## B1 MgO, Pd_Mg, charge +2
r2SCAN results
on-site force constant of Pd (in any direction): 38.7 eV/Å²